| Crystal | Space group | System | Method | Remark | Result |
|---|---|---|---|---|---|
| Hf3WN4 | Cmmm | - | HISS | - | density of electronic states g(E) within roughly 0.2 eV on either side of the Fermi level 0.151 states/eV per atom |
| SrRuIrAs2 | I-4m2 | - | OFR2 | - | density of electronic states g(E) within roughly 0.2 eV on either side of the Fermi level 0.369 states/eV per atom |
| Y3As2Bi | P-3m1 | ε_biax = +0.8% in the (0001) plane | HSE06 hybrid DFT | - | density of electronic states g(E) within roughly 0.2 eV on either side of the Fermi level 0.127 states/eV per atom; strain energy 1.172 meV atom⁻¹; mean in-plane normal stress in the tension-positive convention 0.935 GPa |
| Mg4RhCu | I422 | - | DFT (PBEsol) | - | density of electronic states g(E) within roughly 0.2 eV on either side of the Fermi level 0.240 states/eV per atom |
| Sc3Cu2Zn | P4/mmm | - | r2SCAN meta-GGA | - | density of electronic states g(E) within roughly 0.2 eV on either side of the Fermi level 0.628 states/eV per atom |
| In2GaBi3 | I-4m2 | lattice fixed to that of In2GaSb3 | r²SCAN+SOC | - | density of electronic states g(E) within roughly 0.2 eV on either side of the Fermi level 0.088 states/eV per atom |
| Gd3ScO | Pm-3m | under 3 GPa pressure | HSE06 hybrid DFT | not the ground state | density of electronic states g(E) within roughly 0.2 eV on either side of the Fermi level 0.531 states/eV per atom; spin polarization P close to the Fermi level 11.68 %; highest spin magnetic moment among all atomic sites 7.252 μB |
| Y4C2SbAs | P-6m2 | - | LAK | - | density of electronic states g(E) within roughly 0.2 eV on either side of the Fermi level 0.266 states/eV per atom |
| CaAgZnSi2 | I-4m2 | - | rev-vdW-DF2 | - | density of electronic states g(E) within roughly 0.2 eV on either side of the Fermi level 0.205 states/eV per atom |
| Sc5Ni3 | P4/mmm | - | vdW-DF3-opt2 | - | density of electronic states g(E) within roughly 0.2 eV on either side of the Fermi level 1.076 states/eV per atom |
| YAu5 | P6/mmm | lattice fixed to that of YZn5 | DFT (PBEsol) | - | density of electronic states g(E) within roughly 0.2 eV on either side of the Fermi level 0.567 states/eV per atom; direction-averaged Drude plasma frequency 5.956 eV; bare in-plane plasma frequency ωp,ab 5.059 eV; intraband plasma frequency ωp (E ∥ c) 7.430 eV; mean ρ0 × λ over crystal directions 9.645 10⁻¹⁶ Ω m²; in-plane ρλ product 10.72 10⁻¹⁶ Ω m² |
| NbSi | Fm-3m | - | WC | - | density of electronic states g(E) within roughly 0.2 eV on either side of the Fermi level 0.711 states/eV per atom; Fermi velocity averaged over the Fermi surface 5.271 10⁵ m/s |
| ZrReSeTe3 | P3m1 | - | r²SCAN+SOC | - | density of electronic states g(E) within roughly 0.2 eV on either side of the Fermi level 0.576 states/eV per atom |
| CuAu2In4 | R-3m | - | HSE06 hybrid DFT | - | density of electronic states g(E) within roughly 0.2 eV on either side of the Fermi level 0.351 states/eV per atom |
| Mn3Co4Ge | I4/mmm | ε_biax = +1.6% in the (100) plane | r2SCAN meta-GGA | - | density of electronic states g(E) within roughly 0.2 eV on either side of the Fermi level 0.633 states/eV per atom; spin polarization P close to the Fermi level 72.48 %; highest spin magnetic moment among all atomic sites 3.185 μB; strain energy 7.272 meV atom⁻¹; mean in-plane normal stress in the tension-positive convention 5.999 GPa |
| Rh3CoGa2 | P-3m1 | - | vdW-DF2 | - | density of electronic states g(E) within roughly 0.2 eV on either side of the Fermi level 0.898 states/eV per atom; spin polarization P close to the Fermi level -67.56 %; highest spin magnetic moment among all atomic sites 1.788 μB |